Calculated properties

AlFe4VSi2 (space group R-3m, No. 166) / DD-r2SCANH+SOC / calculated direct band gap 0.978 eV
KLuO2 (space group R-3m, No. 166) / DFT (PBEsol) / calculated direct band gap 0.804 eV
zinc-blende cadmium sulfide, under uniaxial strain of +2% in the [001] direction, other dimensions fixed / AM05 / calculated direct band gap 1.012 eV [measured: unstrained CdS (zincblende, F-43m): band gap 2.53 eV (300 K, direct)]
CdK2Cl2Br2 (space group I4/mmm, No. 139), using the Rb2CdCl2Br2 cell parameters / HSE06 hybrid DFT / calculated direct band gap 4.135 eV
Rb2HOBr (space group P2_1/m, No. 11), uniaxial [001] strain of +1% / DFT (PBEsol) / calculated direct band gap 3.431 eV
InRb2CsBr3Cl (space group Pm, No. 6), (001) biaxial strain, ε = +1.6% / r2SCAN meta-GGA / calculated direct band gap 3.680 eV
HgPb7Te8 (space group Pmmm, No. 47) / B1WC / calculated direct band gap 1.163 eV
RbLiCu2Br4 (space group I222) / HSE06 hybrid DFT / calculated direct band gap 4.293 eV
hexagonal lithium iodate / HISS / calculated direct band gap 6.035 eV
Bi2Pb3Se6 (space group R-3m, No. 166) / SCAN+rVV10 / calculated direct band gap 0.609 eV
Zn3BeSe4 (space group Pm, No. 6), (010) biaxial strain, ε = +2.4% / r2SCAN0 / calculated direct band gap 3.587 eV
SnHfS4 (space group P-3m1, No. 164) / HLE17 / calculated direct band gap 2.080 eV